| Compound | Space group | System | Method | Remark | Result |
|---|---|---|---|---|---|
| rock salt InSe | - | strontium dopant on an indium site, 1 out of 16 | PET-OMat-S (machine-learned potential) | - | substitutional energy -2.59 eV |
| Nb$_2$Mo$_2$S$_5$Se$_3$ | #1 | phosphorus dopant on a selenium site (site 1 of 3), 1 out of 6 | HSE06+D3(BJ) | doubtful: the cells may differ in a second way, such as a distortion that only some of them made, so their differences needn't come from the stated change | density of electronic states g(E) within roughly 0.4 eV on either side of the Fermi level 0.292 states/eV per atom |
| La$_2$Pd$_6$Sn | #164 | - | PET-OMAD-S (machine-learned potential) | - | Hill shear modulus 27.22 GPa; E$_{VRH}$ 75.31 GPa; single-crystal elastic constant C11 171.6 GPa; single-crystal elastic constant C12 81.69 GPa; single-crystal elastic constant C13 81.81 GPa; single-crystal elastic constant C33 141.5 GPa |
| Cu$_2$ZnGeTe$_4$ | #121 | vanadium dopant on a zinc site, 1 out of 5 | r2SCAN+D3(BJ) | doubtful: the moment doesn't fit the electron count, so bands are partly filled on this k-mesh | total spin magnetic moment of the cell 2.25 μ_B; highest spin moment of any atom 2.321 μ_B |
| Cu$_8$Se(100) surface | #139 | 11.7 Å thick layer | r²SCAN | - | surface energy per unit area 1.05 J m-2 |
| FeTaTe$_3$ | #11 | sheet, 2 layers thick | rev-vdW-DF2 | - | mean NN distance 2.669 Å; thickness t measured between outermost atomic centres 11.65 Å; average interlayer distance d 7.074 Å |
| Fe3PtNi2 | P4/mmm | (110) surface, 7.3 Å film | LDA | - | calculated band-gap energy 0.00 eV |
| Ir$_8$Pd(100) surface | #139 | 8.1 Å thick layer | r²SCAN | - | surface energy per unit area 3.12 J m-2 |
| CuInSi2O6 | R3 | Ag substituting for Cu, 1 in 4 | MACE-MPA-0 (machine-learned potential) | - | substitutional energy 0.69 eV |
| SnS(001) surface | #129 | 11.8 Å thick layer | LDA | doubtful: it includes the strain energy of another functional's geometry | surface energy per unit area 0.22 J m-2 |
| Ta$_3$Ti$_2$VC$_6$ | #2 | neutral nitrogen interstitial, 24-atom simulation cell, with respect to the elemental phases | r2SCAN+SOC | doubtful: it includes the strain energy of another functional's geometry | energy of formation 4.20 eV |
| MgZn3S3Te | Pm | neutral Zn vacancy (site 2 of 3), 32-atom cell | TM | doubtful | total spin magnetic moment of the cell 0.199 μ_B; highest spin moment of any atom 0.044 μ_B |
| WTiO$_4$ | #18 | - | r²SCAN | - | density of electronic states g(E) within roughly 0.4 eV on either side of the Fermi level 0.563 states/eV per atom |
| ZrS2 | R-3m | sheet, 2 layers | HISS | - | electron affinity 5.21 eV |
| MgPbSe$_2$ | #12 | phosphorus dopant on a selenium site (next to 3 Mg and 3 Pb), 1 out of 16 | AM05 | doubtful: it includes the strain energy of another functional's geometry | substitutional energy 2.00 eV |
| Ti$_2$In$_2$N | #166 | neutral nitrogen interstitial, 35-atom simulation cell, with respect to the elemental phases | BEEF-vdW | doubtful: it includes the strain energy of another functional's geometry | energy of formation 0.56 eV |
| ThCr2Si2-type SrCo$_2$Si$_2$ | - | neutral vacancy on the silicon sublattice, 25-atom simulation cell, with respect to the elemental phases | r²SCAN | - | energy of formation 3.38 eV |
| ScVO$_4$ | #15 | ruthenium dopant on a vanadium site, 1 out of 4 | vdW-DF | doubtful: it includes the strain energy of another functional's geometry | substitutional energy 6.45 eV |
| TaRuRhGe(100) surface | #119 | 4.0 Å thick layer | HSE12s+SOC | - | density of electronic states g(E) within roughly 0.2 eV on either side of the Fermi level 0.484 states/eV per atom |
| Sr$_4$AsPClBr | #10 | - | v2-sregTM | doubtful | CBM effective mass 0.47 m_e |
| Pb$_3$Sn$_2$SeTe$_4$(100) surface | #44 | 8.9 Å thick layer | r2SCAN+rVV10 | doubtful: it includes the strain energy of another functional's geometry | surface energy per unit area 0.39 J m-2 |
| MgAgZn2Se4 | I-42m | neutral Ag-on-Mg antisite, 32-atom cell | GGA-PBEsol | - | density of electronic states g(E) within roughly 0.4 eV on either side of the Fermi level 0.490 states/eV per atom |
| Cs2NaScH6 | Fm-3m | (110) surface, 12.5 Å film | WC | - | surface energy per unit area 0.33 J m-2 |
| LiGaO$_2$ | #122 | neutral vacancy on the lithium sublattice, 32-atom simulation cell, with respect to the elemental phases | GGA-PBEsol | - | energy of formation 5.29 eV |
| ZrSnS$_4$(110) surface | #74 | 5.1 Å thick layer | GGA-PBEsol | - | electron affinity 4.84 eV |
| CsGaH4 | Pnma | (100) surface, 14.8 Å film | r²SCAN | - | electron affinity 1.18 eV |
| RhGaSe3 | P21/m | sheet, 1 layer | sX-LDA | - | electron affinity 4.73 eV |
| Ga$_3$Al$_2$N$_2$P$_3$ | #8 | - | r²SCAN | - | unit cell dimension a 18.62 Å; b 3.565 Å; cell parameter along the c axis 5.019 Å; D$_{calc}$ 3.972 g cm⁻³; mean NN distance 2.076 Å; conventional unit-cell parameter β 105.5 deg |
| HfTiMoCo(110) surface | #216 | 6.6 Å thick layer | HSE06 | - | calculated band-gap energy 0.00 eV |
| Ga$_2$Al$_3$As$_5$ | #5 | neutral vacancy on the aluminum sublattice (site 2 of 2), 40-atom simulation cell, with respect to the elemental phases | MACE-MPA-0 (machine-learned potential) | - | energy of formation 2.94 eV |
| FeCo4Ni8 | C2/m | (100) surface, 11.7 Å film | HSE06 | doubtful: it includes the strain energy of another functional's geometry | surface energy per unit area 1.97 J m-2 |
| Li3LaAs2 | P-3m1 | (10-10) surface, 18.7 Å film | vdW-DF2 | - | electron affinity 3.88 eV |